First-principles data

At the the study of adsorption in HSE06+D4 (starting from r²SCAN+rVV10's structures) level, the (102) surface of famatinite-type In3GaAs4 (space group I-42m) shows an adsorption energy of H by HSE06+D4 of 0.59 eV. At the the study of adsorption in HSE06+D4 (starting from r²SCAN's structures) level, a (112̄1)-oriented surface of Ir₃DyB₂ (space group P6/mmm) shows an adsorption energy of H by HSE06+D4 of -1.00 eV, an adsorption energy of S by HSE06+D4 of -2.57 eV and an adsorption energy of H less that of S by HSE06+D4 of 1.57 eV. According to the study of adsorption in HSE06+D4 (starting from r²SCAN's structures), a (110)-oriented surface of NbCuO₃ (space group C2/m) has an adsorption energy of H by HSE06+D4 of 0.31 eV. According to the study of adsorption in HSE06+D4 (starting from r²SCAN+rVV10's structures), the (100) surface of SrLa2Te4 (space group I-42d) (remark: at this coverage) has an adsorption energy of H by HSE06+D4 of 0.92 eV. According to the study of adsorption in HSE06+D4 (starting from r²SCAN's structures), the (101) surface of ZrIrSi (space group Pnma) has an adsorption energy of H by HSE06+D4 of -1.12 eV. According to the study of adsorption in HSE06+D4 (starting from r²SCAN's structures), a (010)-oriented surface of wurtzite-stannite CdCu₂GeS₄ (space group Pmn2₁) has an adsorption energy of H by HSE06+D4 of 1.19 eV.